Calculated properties

[r2SCAN meta-GGA] zinc titanium nitride (ZnTiN₂) (P4̄m2), (113) facet: surface energy = 1.9 J m⁻²
[r2SCAN meta-GGA] TiNb₃Re₂B₄ (Pmm2), (013) facet: surface energy = 3.0 J m⁻²
[r2SCAN meta-GGA] Ta₇Ru₁₆Al₉ (Fm3̄m), (311) facet: surface energy = 3.2 J m⁻²
[r2SCAN+rVV10] Mg₂CoGa (P6₃/mmc), (0001) facet: surface energy = 0.9 J m⁻²
[r2SCAN meta-GGA] hexagonal La2O3 (P-3m1), (11-22) surface: surface energy = 1.0 J m⁻²
[r2SCAN meta-GGA] ZrAl₂Si (I4/mmm), (112) facet: surface energy = 1.2 J m⁻²
[r2SCAN meta-GGA] Li₄NiHfO₆ (C2), (111̄) facet, nonmagnetic calculation (remark: may be polar): surface energy = 1.5 J m⁻²
[r2SCAN meta-GGA] scandium(III) selenide (Sc₂Se₃) (Fddd), (010) facet: surface energy = 0.5 J m⁻²
[r2SCAN meta-GGA] Pd6Zn2B (Fm-3m), (100) surface: surface energy = 1.5 J m⁻²
[DFT (PBEsol)] Ti6IrSnO (Pmn21), (012) surface: surface energy = 2.0 J m⁻²
[r2SCAN meta-GGA] CsSiAsTe (P-43m), (100) surface (remark: may be polar): surface energy = 0.2 J m⁻²
[r2SCAN meta-GGA] LiCdTeBr (Pmn2₁), (010) facet: surface energy = 0.1 J m⁻²
[r2SCAN meta-GGA] CaNi6InN2 (Fm-3m), (111) surface, no spin: surface energy = 1.1 J m⁻²
[r2SCAN meta-GGA] Sc4ZrN4 (C2/m), (133) surface: surface energy = 1.4 J m⁻²
[r2SCAN+U] CuBeAlO₄ (Pnma), (010) facet (remark: may be polar): surface energy = 1.7 J m⁻²
[r2SCAN+rVV10] BiAuSe₂ (P2/m), (001) facet: surface energy = 0.2 J m⁻²
[r2SCAN meta-GGA] AgCr₂F₇ (Imma), (110) facet: surface energy = 0.8 J m⁻²
[r2SCAN meta-GGA] BaSnN₂ (R3̄m), (101̄1) facet: surface energy = 0.4 J m⁻²
[r2SCAN meta-GGA] CaLaGaO₄ (Pnma), (121) facet (remark: may be polar): surface energy = 1.3 J m⁻²
[r2SCAN meta-GGA] Zr6CO2 (P-31m), (0001) surface: surface energy = 1.6 J m⁻²
[r2SCAN meta-GGA] calcium tungsten oxide (CaWO₄) (I4₁/a), (001) facet: surface energy = 0.6 J m⁻²
[r2SCAN meta-GGA] Zr₂N (I4₁/amd), (101) facet: surface energy = 2.3 J m⁻²
[r2SCAN meta-GGA] trisodium vanadate (Na₃VO₄) (P1̄), (101) facet: surface energy = 0.4 J m⁻²
[r2SCAN meta-GGA] MnAl₂B (Cmcm), (010) facet: surface energy = 1.1 J m⁻²